Q: What does DFT (PBEsol) give for a (110) slab of Os2BeSi [Fm-3m, #225] (film 6.1 angstroms in thickness)?
A: The E_vac − EF is 5.1 eV.

Q: What does PBE+D3(BJ) give for a two-dimensional (2D) nanosheet of 2H-vanadium disulfide (2 monolayers)?
A: The E_vac − EF is 6.0 eV.

Q: What does DFT (PBE) give for the (11-20) surface of TaVN2 [P-6m2] (4.3 Å film)?
A: The E_vac − EF is 3.9 eV.

Task: estimate the RPBE result for a slab cut parallel to the (11-20) plane of VN (vanadium nitride) (~8 Å thick, outermost V replaced by W) (remark: doubtful).
Answer: E_vac − EF 4.7 eV

Task: estimate the DFT (PBE) result for a (111) slab of Al3Co [Pm-3m, #221] (film 13.0 angstroms in thickness).
Answer: E_vac − EF 4.3 eV

Task: estimate the DFT (PBE) result for the (10-10) surface of Y2CO [R-3m] (4.0 Å film).
Answer: E_vac − EF 2.2 eV

Task: estimate the DFT-LDA result for a (001) slab of CdHf2 [I4/mmm, #139] (film 20.6 angstroms in thickness).
Answer: E_vac − EF 4.4 eV

Task: estimate the DFT (PBEsol) result for a (100) slab of face-centered tetragonal indium (film 13.4 angstroms in thickness).
Answer: E_vac − EF 4.0 eV
In experiments on In (tetragonal, In type, I4/mmm), the work function is 4.08 eV.

Q: What does DFT (PBEsol) give for a slab cut parallel to the (110) plane of RuAl (~8 Å thick, outermost Al replaced by Ti)?
A: The E_vac − EF is 4.9 eV.

Task: estimate the DFT (PBE) result for a (11-20) slab of PbGaIr2 [P-6m2, #187] (film 3.9 angstroms in thickness).
Answer: E_vac − EF 4.3 eV

Task: estimate the PW91 result for a (100) slab of ZrHfSi2 [Pmn21, #31] (film 3.8 angstroms in thickness).
Answer: E_vac − EF 3.7 eV

Q: What does rev-vdW-DF2 give for a (110) slab of Si2CGe [I-42d, #122] (film 7.0 angstroms in thickness)?
A: The E_vac − EF is 4.8 eV.

Q: What does DFT (PBE) give for the (010) surface of BaPb [Cmcm] (12.9 Å film)?
A: The E_vac − EF is 2.1 eV.

Task: estimate the DFT (PBEsol) result for a (10-10) slab of AgCoSb2 [P-3m1, #164] (film 10.4 angstroms in thickness).
Answer: E_vac − EF 4.5 eV

Q: What does DFT (PBE) give for a (110) slab of CuAl [P4/mmm, #123] (film 5.9 angstroms in thickness)?
A: The E_vac − EF is 4.3 eV.

Q: What does r2SCAN meta-GGA give for the (11-20) surface of Ba2Li2CS [P-6m2] (4.1 Å film)?
A: The E_vac − EF is 2.1 eV.

Task: estimate the PBE+D3(BJ) result for a two-dimensional (2D) nanosheet of ZnSiCS [R3m, #160] (2 monolayers) (remark: doubtful).
Answer: E_vac − EF 3.9 eV

Task: estimate the DFT (PBE) result for a (10-10) slab of trigonal platinum dibismuthide [P31m, #157] (film 5.8 angstroms in thickness).
Answer: E_vac − EF 4.2 eV

Task: estimate the SCAN result for a two-dimensional (2D) nanosheet of NbSeTe [P63mc, #186] (3 monolayers) (remark: doubtful).
Answer: E_vac − EF 5.4 eV

Task: estimate the WC result for a (001) slab of AlMoB MAB phase (film 10.8 angstroms in thickness).
Answer: E_vac − EF 4.1 eV

Q: What does AM05 give for a (100) slab of Pt2GeSi [Pmn21, #31] (film 9.1 angstroms in thickness)?
A: The E_vac − EF is 4.8 eV.

Q: What does DFT (PBE) give for the (110) surface of NbAs [I41md] (7.3 Å film)?
A: The E_vac − EF is 4.0 eV.

Q: What does DFT-LDA give for a (100) slab of MoTi [Cmmm, #65] (film 11.1 angstroms in thickness)?
A: The E_vac − EF is 3.3 eV.

Task: estimate the DFT-LDA result for a (100) slab of NiCoSi2 [Pmn21, #31] (film 4.7 angstroms in thickness).
Answer: E_vac − EF 4.9 eV